DFT results

## reaction Ru(C6H6)(chd)* + O* → Ru(cyclo[CH2CHCHCHCHCH])(C6H6)* + OH* on Ru(0001) precovered with 5.0 O per nm², 1.59 nm² cell, chd: 1,3-cyclohexadiene
harmonic transition-state theory on RPBE//rev-vdW-DF2 results
remark: may be too fast, as any rise to the separated fragments isn't counted
log10 of the forward rate constant in s⁻¹ (200 °C, per site at unit coverages): 4.7
log10 of the forward rate constant in s⁻¹ (300 °C, per site at unit coverages): 6.2
log10 of the forward rate constant in s⁻¹ (400 °C, per site at unit coverages): 7.3

## decomposition of surface-bound SiH2F2 to surface-bound SiH2F and fluorine adatom on W(110)
harmonic transition-state theory on RPBE//rev-vdW-DF2 results
remark: it probably has a faster way to split
log10 of the forward rate constant in s⁻¹ (200 °C): 7.4
log10 of the forward rate constant in s⁻¹ (300 °C): 8.3
log10 of the forward rate constant in s⁻¹ (400 °C): 9.0
log10 of the backward rate constant in s⁻¹ (300 °C, per site at unit coverages): 10.2
log10 of the reaction probability per collision from the gas (300 °C): 0.0

## MeCp–SiI bond cleavage in adsorbed cyclo[C(CH3)(SiI)CHCHCHCH] on Si-terminated PtSi(011) (both fragments adsorbed, axes b < a < c)
harmonic transition-state theory on r²SCAN+rVV10//rev-vdW-DF2 results
remark: the same calculation in rev-vdW-DF2 missed its lab check on barriers; the saddle is mainly another motion than the bond's breaking; further bonds break past the saddle
log10 of the forward rate constant in s⁻¹ (200 °C): 2.9
log10 of the forward rate constant in s⁻¹ (300 °C): 4.7
log10 of the forward rate constant in s⁻¹ (400 °C): 6.0
log10 of the backward rate constant in s⁻¹ (300 °C, per site at unit coverages): 3.8

## splitting of CH3CH* into co-products CH3* and CH* on the (110) face of molybdenum
harmonic transition-state theory on r²SCAN+rVV10//rev-vdW-DF2 results
remark: the same calculation in rev-vdW-DF2 missed its lab check on barriers
log10 of the forward rate constant in s⁻¹ (200 °C): 3.2
log10 of the forward rate constant in s⁻¹ (300 °C): 5.0
log10 of the forward rate constant in s⁻¹ (400 °C): 6.3
log10 of the backward rate constant in s⁻¹ (300 °C, per site at unit coverages): -4.3

## transfer of one O atom from adsorbed cyclo[CH(O)CHCHCHCHCH] to the Rh(211) surface to leave adsorbed C6H6
harmonic transition-state theory on optB88-vdW//rev-vdW-DF2 results
remark: the same calculation in rev-vdW-DF2 missed its lab check on barriers
log10 of the forward rate constant in s⁻¹ (200 °C): 6.9
log10 of the forward rate constant in s⁻¹ (300 °C): 8.0
log10 of the forward rate constant in s⁻¹ (400 °C): 8.8
log10 of the backward rate constant in s⁻¹ (300 °C, per site at unit coverages): -2.7

## reaction Al(N(CH3)2)* → Al* + N(CH3)2* on Al/Ni-terminated NiAl(110) precovered with 6.4 O per nm², 0.94 nm² cell
harmonic transition-state theory on rev-vdW-DF2 results
remark: this method missed its lab check on clean surfaces' barriers; the surface itself rearranges; the search may have missed a lower arrangement of the layer
log10 of the forward rate constant in s⁻¹ (200 °C): -3.5
log10 of the forward rate constant in s⁻¹ (300 °C): -0.8
log10 of the forward rate constant in s⁻¹ (400 °C): 1.1
log10 of the backward rate constant in s⁻¹ (300 °C, per site at unit coverages): 6.7

## CH3NC(ads) → CH2NC(ads) + H(ads) on Si-terminated RhSi(011) (MnP type, axes b < a < c)
harmonic transition-state theory on RPBE//rev-vdW-DF2 results
log10 of the forward rate constant in s⁻¹ (200 °C): 1.2
log10 of the forward rate constant in s⁻¹ (300 °C): 3.2
log10 of the forward rate constant in s⁻¹ (400 °C): 4.7
log10 of the backward rate constant in s⁻¹ (300 °C, per site at unit coverages): 4.0

## *SiBr3I → *SiBr3 + *I on C54-TiSi2(111) (Si-terminated)
harmonic transition-state theory on RPBE//rev-vdW-DF2 results
remark: the reactant is unbound in this method, so this means little
log10 of the forward rate constant in s⁻¹ (200 °C): 9.7
log10 of the forward rate constant in s⁻¹ (300 °C): 10.2
log10 of the forward rate constant in s⁻¹ (400 °C): 10.6